short-circuited NiAl/BaTiO₃/NiAl (001) heterostructure with Ni-terminated NiAl and with BaTiO₃ in the tetragonal P4mm phase, 17-cation-layer film, TiO₂ termination, CsCl-structured NiAl strained to the film lattice, abrupt monodomain model, polarization pointing from the first layer to the last by r2SCAN+rVV10 (remark: not checked against measurements) => out-of-plane polar cation–anion displacement δz in cation plane 1 0.11 Å, out-of-plane polar cation–anion displacement δz in cation plane 2 0.08 Å, out-of-plane polar cation–anion displacement δz in cation plane 3 0.12 Å, out-of-plane polar cation–anion displacement δz in cation plane 4 0.10 Å, out-of-plane polar cation–anion displacement δz in cation plane 5 0.12 Å, out-of-plane polar cation–anion displacement δz in cation plane 6 0.10 Å
wurtzite-type Al₀.₆₇Sc₀.₃₃N(0001) capacitor with Al-terminated CoAl(001) electrodes at zero bias, 8 cation planes thick, ordered alloy with zigzag chains of the rarer cation, CsCl-type CoAl strained to fit the film, abrupt single-domain model, planes counted from the interface that the polarization points away from by r2SCAN+rVV10 (remark: not checked against measurements) => out-of-plane polar cation–anion displacement δz in cation plane 1 0.55 Å, out-of-plane polar cation–anion displacement δz in cation plane 2 0.53 Å, out-of-plane polar cation–anion displacement δz in cation plane 3 0.53 Å, out-of-plane polar cation–anion displacement δz in cation plane 4 0.53 Å, out-of-plane polar cation–anion displacement δz in cation plane 5 0.53 Å, out-of-plane polar cation–anion displacement δz in cation plane 6 0.53 Å
a shorted capacitor of wurtzite AlN (0001) between Ir(111) electrodes, 8 cation planes thick, fcc Ir strained to fit the film, abrupt single-domain model, planes counted from the interface that the polarization points away from by r2SCAN+rVV10 (remark: not checked against measurements) => out-of-plane polar cation–anion displacement δz in cation plane 1 0.54 Å, out-of-plane polar cation–anion displacement δz in cation plane 2 0.59 Å, out-of-plane polar cation–anion displacement δz in cation plane 3 0.59 Å, out-of-plane polar cation–anion displacement δz in cation plane 4 0.59 Å, out-of-plane polar cation–anion displacement δz in cation plane 5 0.59 Å, out-of-plane polar cation–anion displacement δz in cation plane 6 0.59 Å
a shorted capacitor of tetragonal (P4mm) BaTiO3 (001) between Rh-ended RhAl(001) electrodes, 17 cation planes thick, ending in TiO2, CsCl-type RhAl strained to fit the film, abrupt single-domain model, planes counted from the interface that the polarization points away from by r2SCAN+rVV10 (remark: not checked against measurements; the electrode is strained by up to 5.7%) => out-of-plane polar cation–anion displacement δz in cation plane 1 0.08 Å, out-of-plane polar cation–anion displacement δz in cation plane 2 0.08 Å, out-of-plane polar cation–anion displacement δz in cation plane 3 0.12 Å, out-of-plane polar cation–anion displacement δz in cation plane 4 0.09 Å, out-of-plane polar cation–anion displacement δz in cation plane 5 0.11 Å, out-of-plane polar cation–anion displacement δz in cation plane 6 0.09 Å
shorted MIM capacitor with a wurtzite Al₀.₆₇Sc₀.₃₃N(0001) dielectric and Ir(111) electrodes, fcc iridium constrained to the film's in-plane cell, ordered alloy 8 cationic layers thick with minority cations along zigzag chains, one domain, sharp interfaces, polarization directed away from the electrode next to the first layer by r2SCAN+rVV10 (remark: not checked against measurements) => out-of-plane polar cation–anion displacement δz in cation plane 1 0.48 Å, out-of-plane polar cation–anion displacement δz in cation plane 2 0.52 Å, out-of-plane polar cation–anion displacement δz in cation plane 3 0.52 Å, out-of-plane polar cation–anion displacement δz in cation plane 4 0.52 Å, out-of-plane polar cation–anion displacement δz in cation plane 5 0.51 Å, out-of-plane polar cation–anion displacement δz in cation plane 6 0.52 Å
a shorted capacitor of tetragonal (P4mm) PbTiO3 (001) between Al(001) electrodes, 17 cation planes thick, ending in PbO, fcc Al strained to fit the film, abrupt single-domain model, planes counted from the interface that the polarization points away from by r2SCAN+rVV10 (remark: not checked against measurements) => out-of-plane polar cation–anion displacement δz in cation plane 1 0.62 Å, out-of-plane polar cation–anion displacement δz in cation plane 2 0.32 Å, out-of-plane polar cation–anion displacement δz in cation plane 3 0.45 Å, out-of-plane polar cation–anion displacement δz in cation plane 4 0.33 Å, out-of-plane polar cation–anion displacement δz in cation plane 5 0.45 Å, out-of-plane polar cation–anion displacement δz in cation plane 6 0.33 Å
a shorted capacitor of polar (Pca21) Hf0.5Zr0.5O2 (111) between Pt(111) electrodes, 4 cation planes thick, ordered alloy, fcc Pt strained to fit the film, abrupt single-domain model, polarization counted from cubic fluorite, planes counted from the interface that the polarization points away from by r2SCAN+rVV10 (remark: not checked against measurements; an electrode reconstructed) => out-of-plane polar cation–anion displacement δz in cation plane 1 0.13 Å, out-of-plane polar cation–anion displacement δz in cation plane 2 0.17 Å, out-of-plane polar cation–anion displacement δz in cation plane 3 0.17 Å, out-of-plane polar cation–anion displacement δz in cation plane 4 0.23 Å
shorted MIM capacitor with a wurtzite Al₀.₆₇Sc₀.₃₃N(0001) dielectric and Al(111) electrodes, 8 cation planes thick, ordered alloy with zigzag chains of the rarer cation, fcc Al strained to fit the film, abrupt single-domain model, with 1/3 F added for each outermost cation at its top interface, polarized away from the top interface, planes counted from the interface that the polarization points away from by r2SCAN+rVV10 (remark: not checked against measurements; an electrode reconstructed) => out-of-plane polar cation–anion displacement δz in cation plane 1 0.46 Å, out-of-plane polar cation–anion displacement δz in cation plane 2 0.48 Å, out-of-plane polar cation–anion displacement δz in cation plane 3 0.48 Å, out-of-plane polar cation–anion displacement δz in cation plane 4 0.48 Å, out-of-plane polar cation–anion displacement δz in cation plane 5 0.48 Å, out-of-plane polar cation–anion displacement δz in cation plane 6 0.48 Å
shorted MIM capacitor with a wurtzite AlN(0001) dielectric and Pt(111) electrodes, single-domain slab with 6 cation planes, fcc platinum strained to fit it, atomically abrupt interfaces, plane 1 at the tail end of the polarization vector by r2SCAN+rVV10 (remark: not checked against measurements; an electrode reconstructed) => out-of-plane polar cation–anion displacement δz in cation plane 1 0.51 Å, out-of-plane polar cation–anion displacement δz in cation plane 2 0.59 Å, out-of-plane polar cation–anion displacement δz in cation plane 3 0.59 Å, out-of-plane polar cation–anion displacement δz in cation plane 4 0.59 Å, out-of-plane polar cation–anion displacement δz in cation plane 5 0.59 Å, out-of-plane polar cation–anion displacement δz in cation plane 6 0.63 Å
tetragonal BaTiO₃(001) film (space group P4mm) between two short-circuited RuO₂-terminated SrRuO₃(001) electrodes, 17 cation planes thick, ending in BaO, cubic perovskite SrRuO3 strained to fit the film, abrupt single-domain model, with Ca in place of all the outermost cations at its top interface, polarized away from the top interface, planes counted from the interface that the polarization points away from by r2SCAN+rVV10 (remark: not checked against measurements) => out-of-plane polar cation–anion displacement δz in cation plane 1 0.13 Å, out-of-plane polar cation–anion displacement δz in cation plane 2 0.11 Å, out-of-plane polar cation–anion displacement δz in cation plane 3 0.08 Å, out-of-plane polar cation–anion displacement δz in cation plane 4 0.08 Å, out-of-plane polar cation–anion displacement δz in cation plane 5 0.07 Å, out-of-plane polar cation–anion displacement δz in cation plane 6 0.09 Å
a shorted capacitor of wurtzite GaN (0001) between C-ended TaC(111) electrodes, 8 cation planes thick, rock-salt TaC strained to fit the film, single domain, planes counted from the interface that the polarization points away from by r2SCAN+rVV10 (remark: not checked against measurements; an interface reacted) => out-of-plane polar cation–anion displacement δz in cation plane 1 2.21 Å, out-of-plane polar cation–anion displacement δz in cation plane 2 0.65 Å, out-of-plane polar cation–anion displacement δz in cation plane 3 0.65 Å, out-of-plane polar cation–anion displacement δz in cation plane 4 0.65 Å, out-of-plane polar cation–anion displacement δz in cation plane 5 0.65 Å, out-of-plane polar cation–anion displacement δz in cation plane 6 0.65 Å
shorted MIM capacitor with a wurtzite Zn₀.₆₇Mg₀.₃₃O(0001) dielectric and Pt(111) electrodes, fcc platinum constrained to the film's in-plane cell, ordered alloy 8 cationic layers thick with minority cations along zigzag chains, one domain, sharp interfaces, polarization directed away from the electrode next to the first layer by r2SCAN+rVV10 (remark: not checked against measurements) => out-of-plane polar cation–anion displacement δz in cation plane 1 0.55 Å, out-of-plane polar cation–anion displacement δz in cation plane 2 0.62 Å, out-of-plane polar cation–anion displacement δz in cation plane 3 0.62 Å, out-of-plane polar cation–anion displacement δz in cation plane 4 0.62 Å, out-of-plane polar cation–anion displacement δz in cation plane 5 0.62 Å, out-of-plane polar cation–anion displacement δz in cation plane 6 0.62 Å
tetragonal PbTiO₃(001) thin film (space group P4mm) with platinum (001) top and bottom electrodes shorted together, 9 cation planes thick, ending in PbO, fcc Pt strained to fit the film, abrupt single-domain model, planes counted from the interface that the polarization points away from by r2SCAN+rVV10 (remark: not checked against measurements) => out-of-plane polar cation–anion displacement δz in cation plane 1 0.45 Å, out-of-plane polar cation–anion displacement δz in cation plane 2 0.29 Å, out-of-plane polar cation–anion displacement δz in cation plane 3 0.42 Å, out-of-plane polar cation–anion displacement δz in cation plane 4 0.32 Å, out-of-plane polar cation–anion displacement δz in cation plane 5 0.42 Å, out-of-plane polar cation–anion displacement δz in cation plane 6 0.31 Å
polar Pca2_1 HfO₂(111) slab between the (0001) faces of two ruthenium electrodes shorted together, 6 cation planes thick, hcp Ru strained to fit the film, abrupt single-domain model, polarization counted from cubic fluorite, polarized from bottom to top, with one O vacancy in the outermost layer at the top interface, one per 45 Å², neutral cell, planes counted from the interface that the polarization points away from by r2SCAN+rVV10 (remark: not checked against measurements) => out-of-plane polar cation–anion displacement δz in cation plane 1 0.16 Å, out-of-plane polar cation–anion displacement δz in cation plane 2 0.19 Å, out-of-plane polar cation–anion displacement δz in cation plane 3 0.18 Å, out-of-plane polar cation–anion displacement δz in cation plane 4 0.18 Å, out-of-plane polar cation–anion displacement δz in cation plane 5 0.18 Å, out-of-plane polar cation–anion displacement δz in cation plane 6 0.33 Å
polar Pca2_1 Hf₀.₅Zr₀.₅O₂(001) slab between the (110) faces of two tungsten electrodes shorted together, 8 cation planes thick, ordered alloy, bcc W strained to fit the film, abrupt single-domain model, polarization counted from cubic fluorite, with 1/2 O added for each outermost cation at its top interface, polarized away from the top interface, planes counted from the interface that the polarization points away from by r2SCAN+rVV10 (remark: not checked against measurements) => out-of-plane polar cation–anion displacement δz in cation plane 1 0.30 Å, out-of-plane polar cation–anion displacement δz in cation plane 2 0.30 Å, out-of-plane polar cation–anion displacement δz in cation plane 3 0.31 Å, out-of-plane polar cation–anion displacement δz in cation plane 4 0.31 Å, out-of-plane polar cation–anion displacement δz in cation plane 5 0.31 Å, out-of-plane polar cation–anion displacement δz in cation plane 6 0.31 Å
a shorted capacitor of wurtzite Zn0.67Mg0.33O (0001) between Ta-ended TaN(111) electrodes, 8 cation planes thick, ordered alloy with zigzag chains of the rarer cation, rock-salt TaN strained to fit the film, single domain, planes counted from the interface that the polarization points away from by r2SCAN+rVV10 (remark: not checked against measurements; an interface reacted) => out-of-plane polar cation–anion displacement δz in cation plane 1 0.85 Å, out-of-plane polar cation–anion displacement δz in cation plane 2 0.60 Å, out-of-plane polar cation–anion displacement δz in cation plane 3 0.60 Å, out-of-plane polar cation–anion displacement δz in cation plane 4 0.60 Å, out-of-plane polar cation–anion displacement δz in cation plane 5 0.60 Å, out-of-plane polar cation–anion displacement δz in cation plane 6 0.59 Å
tetragonal BaTiO₃(001) thin film (space group P4mm) with iron (001) top and bottom electrodes shorted together, 17 cation planes thick, ending in TiO2, bcc Fe strained to fit the film, abrupt single-domain model, planes counted from the interface that the polarization points away from by r2SCAN+rVV10 (remark: not checked against measurements) => out-of-plane polar cation–anion displacement δz in cation plane 1 0.15 Å, out-of-plane polar cation–anion displacement δz in cation plane 2 0.10 Å, out-of-plane polar cation–anion displacement δz in cation plane 3 0.13 Å, out-of-plane polar cation–anion displacement δz in cation plane 4 0.11 Å, out-of-plane polar cation–anion displacement δz in cation plane 5 0.13 Å, out-of-plane polar cation–anion displacement δz in cation plane 6 0.11 Å
tetragonal PbZr₀.₅Ti₀.₅O₃(001) film (space group P4mm) between two short-circuited SrO-terminated SrIrO₃(001) electrodes, 17 cation planes thick, ending in (Zr,Ti)O2, ordered alloy, cubic perovskite SrIrO3 strained to fit the film, abrupt single-domain model, planes counted from the interface that the polarization points away from by r2SCAN+rVV10 (remark: not checked against measurements) => out-of-plane polar cation–anion displacement δz in cation plane 1 0.31 Å, out-of-plane polar cation–anion displacement δz in cation plane 2 0.35 Å, out-of-plane polar cation–anion displacement δz in cation plane 3 0.28 Å, out-of-plane polar cation–anion displacement δz in cation plane 4 0.36 Å, out-of-plane polar cation–anion displacement δz in cation plane 5 0.28 Å, out-of-plane polar cation–anion displacement δz in cation plane 6 0.36 Å
short-circuited CoAl/KNbO₃/CoAl (001) heterostructure with Co-terminated CoAl and with KNbO₃ in the tetragonal P4mm phase, 17-cation-layer film, KO termination, CsCl-structured CoAl strained to the film lattice, abrupt monodomain model, polarization pointing from the first layer to the last by r2SCAN+rVV10 (remark: not checked against measurements) => out-of-plane polar cation–anion displacement δz in cation plane 1 0.34 Å, out-of-plane polar cation–anion displacement δz in cation plane 2 0.07 Å, out-of-plane polar cation–anion displacement δz in cation plane 3 0.09 Å, out-of-plane polar cation–anion displacement δz in cation plane 4 0.11 Å, out-of-plane polar cation–anion displacement δz in cation plane 5 0.07 Å, out-of-plane polar cation–anion displacement δz in cation plane 6 0.11 Å
wurtzite-type Al₀.₆₇Sc₀.₃₃N(0001) capacitor with V-terminated VN(111) electrodes at zero bias, film thickness: 8 cation planes, alloy order: zigzag minority-cation chains, electrodes: rock-salt VN strained to the film, interfaces: abrupt, single domain, plane order: tail to head of P by r2SCAN+rVV10 (remark: not checked against measurements; an electrode reconstructed) => out-of-plane polar cation–anion displacement δz in cation plane 1 0.61 Å, out-of-plane polar cation–anion displacement δz in cation plane 2 0.52 Å, out-of-plane polar cation–anion displacement δz in cation plane 3 0.52 Å, out-of-plane polar cation–anion displacement δz in cation plane 4 0.53 Å, out-of-plane polar cation–anion displacement δz in cation plane 5 0.53 Å, out-of-plane polar cation–anion displacement δz in cation plane 6 0.53 Å
wurtzite-type AlN(0001) capacitor with Nb-terminated NbN(111) electrodes at zero bias, film thickness 8 cation planes, misfit strain taken up by rock-salt NbN, sharp interfaces, no domain walls, P directed away from the interface at plane 1 by r2SCAN+rVV10 (remark: not checked against measurements; an electrode reconstructed) => out-of-plane polar cation–anion displacement δz in cation plane 1 0.54 Å, out-of-plane polar cation–anion displacement δz in cation plane 2 0.58 Å, out-of-plane polar cation–anion displacement δz in cation plane 3 0.58 Å, out-of-plane polar cation–anion displacement δz in cation plane 4 0.58 Å, out-of-plane polar cation–anion displacement δz in cation plane 5 0.58 Å, out-of-plane polar cation–anion displacement δz in cation plane 6 0.58 Å
a shorted capacitor of wurtzite AlN (0001) between Ni(111) electrodes, 8 cation planes thick, fcc Ni strained to fit the film, abrupt single-domain model, planes counted from the interface that the polarization points away from by r2SCAN+rVV10 (remark: not checked against measurements) => out-of-plane polar cation–anion displacement δz in cation plane 1 0.57 Å, out-of-plane polar cation–anion displacement δz in cation plane 2 0.59 Å, out-of-plane polar cation–anion displacement δz in cation plane 3 0.59 Å, out-of-plane polar cation–anion displacement δz in cation plane 4 0.59 Å, out-of-plane polar cation–anion displacement δz in cation plane 5 0.59 Å, out-of-plane polar cation–anion displacement δz in cation plane 6 0.59 Å
a shorted capacitor of wurtzite Al0.67Sc0.33N (0001) between TiN(001) electrodes, 8 cation planes thick, ordered alloy with zigzag chains of the rarer cation, rock-salt TiN strained to fit the film, abrupt single-domain model, planes counted from the interface that the polarization points away from by r2SCAN+rVV10 (remark: not checked against measurements; the electrode is strained by up to 5.6%) => out-of-plane polar cation–anion displacement δz in cation plane 1 0.46 Å, out-of-plane polar cation–anion displacement δz in cation plane 2 0.47 Å, out-of-plane polar cation–anion displacement δz in cation plane 3 0.46 Å, out-of-plane polar cation–anion displacement δz in cation plane 4 0.46 Å, out-of-plane polar cation–anion displacement δz in cation plane 5 0.46 Å, out-of-plane polar cation–anion displacement δz in cation plane 6 0.46 Å
shorted MIM capacitor with a wurtzite GaN(0001) dielectric and Mo(110) electrodes, 8 cation planes thick, bcc Mo strained to fit the film, abrupt single-domain model, planes counted from the interface that the polarization points away from by r2SCAN+rVV10 (remark: not checked against measurements) => out-of-plane polar cation–anion displacement δz in cation plane 1 0.69 Å, out-of-plane polar cation–anion displacement δz in cation plane 2 0.65 Å, out-of-plane polar cation–anion displacement δz in cation plane 3 0.65 Å, out-of-plane polar cation–anion displacement δz in cation plane 4 0.65 Å, out-of-plane polar cation–anion displacement δz in cation plane 5 0.65 Å, out-of-plane polar cation–anion displacement δz in cation plane 6 0.65 Å
shorted MIM capacitor with a wurtzite AlN(0001) dielectric and Rh(110) electrodes, single-domain slab with 8 cation planes, fcc rhodium strained to fit it, atomically abrupt interfaces, plane 1 at the tail end of the polarization vector by r2SCAN+rVV10 (remark: not checked against measurements) => out-of-plane polar cation–anion displacement δz in cation plane 1 0.52 Å, out-of-plane polar cation–anion displacement δz in cation plane 2 0.57 Å, out-of-plane polar cation–anion displacement δz in cation plane 3 0.57 Å, out-of-plane polar cation–anion displacement δz in cation plane 4 0.57 Å, out-of-plane polar cation–anion displacement δz in cation plane 5 0.57 Å, out-of-plane polar cation–anion displacement δz in cation plane 6 0.57 Å
short-circuited capacitor of tetragonal P4mm KNbO₃(001) with TiC(001) electrodes, 16 cation planes thick, ending in NbO2 below and KO above, rock-salt TiC strained to fit the film, abrupt single-domain model, polarized toward the top interface, planes counted from the interface that the polarization points away from by r2SCAN+rVV10 (remark: not checked against measurements; the electrode is strained by up to 8.1%) => out-of-plane polar cation–anion displacement δz in cation plane 1 0.14 Å, out-of-plane polar cation–anion displacement δz in cation plane 2 0.07 Å, out-of-plane polar cation–anion displacement δz in cation plane 3 0.12 Å, out-of-plane polar cation–anion displacement δz in cation plane 4 0.07 Å, out-of-plane polar cation–anion displacement δz in cation plane 5 0.12 Å, out-of-plane polar cation–anion displacement δz in cation plane 6 0.07 Å
tetragonal PbZr₀.₅Ti₀.₅O₃(001) thin film (space group P4mm) with aluminum (001) top and bottom electrodes shorted together, 17 cation planes thick, ending in PbO, ordered alloy, fcc Al strained to fit the film, abrupt single-domain model, planes counted from the interface that the polarization points away from by r2SCAN+rVV10 (remark: not checked against measurements; an electrode reconstructed) => out-of-plane polar cation–anion displacement δz in cation plane 1 0.57 Å, out-of-plane polar cation–anion displacement δz in cation plane 2 0.32 Å, out-of-plane polar cation–anion displacement δz in cation plane 3 0.45 Å, out-of-plane polar cation–anion displacement δz in cation plane 4 0.34 Å, out-of-plane polar cation–anion displacement δz in cation plane 5 0.45 Å, out-of-plane polar cation–anion displacement δz in cation plane 6 0.34 Å
short-circuited RuAl/KNbO₃/RuAl (001) heterostructure with Ru-terminated RuAl and with KNbO₃ in the tetragonal P4mm phase, 17-cation-layer film, NbO₂ termination, CsCl-structured RuAl strained to the film lattice, abrupt monodomain model, polarization pointing from the first layer to the last by r2SCAN+rVV10 (remark: not checked against measurements; the electrode is strained by up to 5.8%) => out-of-plane polar cation–anion displacement δz in cation plane 1 0.02 Å, out-of-plane polar cation–anion displacement δz in cation plane 2 0.10 Å, out-of-plane polar cation–anion displacement δz in cation plane 3 0.11 Å, out-of-plane polar cation–anion displacement δz in cation plane 4 0.07 Å, out-of-plane polar cation–anion displacement δz in cation plane 5 0.11 Å, out-of-plane polar cation–anion displacement δz in cation plane 6 0.06 Å
shorted MIM capacitor with a wurtzite Al₀.₆₇Sc₀.₃₃N(0001) dielectric and Pt(111) electrodes, 8 cation planes thick, ordered alloy with zigzag chains of the rarer cation, fcc Pt strained to fit the film, abrupt single-domain model, with 1/3 N added for each outermost cation at its top interface, polarized away from the top interface, planes counted from the interface that the polarization points away from by r2SCAN+rVV10 (remark: not checked against measurements) => out-of-plane polar cation–anion displacement δz in cation plane 1 0.40 Å, out-of-plane polar cation–anion displacement δz in cation plane 2 0.50 Å, out-of-plane polar cation–anion displacement δz in cation plane 3 0.50 Å, out-of-plane polar cation–anion displacement δz in cation plane 4 0.50 Å, out-of-plane polar cation–anion displacement δz in cation plane 5 0.50 Å, out-of-plane polar cation–anion displacement δz in cation plane 6 0.50 Å
polar Pca2_1 Hf₀.₅Zr₀.₅O₂(111) slab between the (0001) faces of two ruthenium electrodes shorted together, 6 cation planes thick, ordered alloy, hcp Ru strained to fit the film, abrupt single-domain model, polarization counted from cubic fluorite, with 1 O added for each outermost cation at its top interface, polarized toward the top interface, planes counted from the interface that the polarization points away from by r2SCAN+rVV10 (remark: not checked against measurements) => out-of-plane polar cation–anion displacement δz in cation plane 1 0.18 Å, out-of-plane polar cation–anion displacement δz in cation plane 2 0.21 Å, out-of-plane polar cation–anion displacement δz in cation plane 3 0.20 Å, out-of-plane polar cation–anion displacement δz in cation plane 4 0.20 Å, out-of-plane polar cation–anion displacement δz in cation plane 5 0.19 Å, out-of-plane polar cation–anion displacement δz in cation plane 6 0.20 Å
tetragonal PbTiO₃(001) film (space group P4mm) between two short-circuited SrO-terminated SrRuO₃(001) electrodes, 17 cation planes thick, ending in TiO2, cubic perovskite SrRuO3 strained to fit the film, abrupt single-domain model, with Al in place of all the outermost cations at its top interface, polarized toward the top interface, reached by spontaneous reversal from the opposite polarity, planes counted from the interface that the polarization points away from by r2SCAN+rVV10 (remark: not checked against measurements) => out-of-plane polar cation–anion displacement δz in cation plane 1 0.31 Å, out-of-plane polar cation–anion displacement δz in cation plane 2 0.36 Å, out-of-plane polar cation–anion displacement δz in cation plane 3 0.29 Å, out-of-plane polar cation–anion displacement δz in cation plane 4 0.37 Å, out-of-plane polar cation–anion displacement δz in cation plane 5 0.29 Å, out-of-plane polar cation–anion displacement δz in cation plane 6 0.37 Å
VN(111)/Pca2_1-Hf₀.₅Zr₀.₅O₂(111)/VN(111) junction in short circuit with N termination of both electrodes, 6 cation planes thick, ordered alloy, rock-salt VN strained to fit the film, abrupt single-domain model, polarization counted from cubic fluorite, planes counted from the interface that the polarization points away from by r2SCAN+rVV10 (remark: not checked against measurements; the electrode is strained by up to 6.9%; an electrode reconstructed) => out-of-plane polar cation–anion displacement δz in cation plane 1 0.13 Å, out-of-plane polar cation–anion displacement δz in cation plane 2 0.16 Å, out-of-plane polar cation–anion displacement δz in cation plane 3 0.16 Å, out-of-plane polar cation–anion displacement δz in cation plane 4 0.16 Å, out-of-plane polar cation–anion displacement δz in cation plane 5 0.15 Å, out-of-plane polar cation–anion displacement δz in cation plane 6 0.20 Å